formula, space group, theory, ΔE_mix vs. I4/mmm La2TiN2S2 and I4/mmm La2TiN2Te2 [meV atom⁻¹]
La2TiN2TeS, I4mm, GGA-PBEsol, 15.01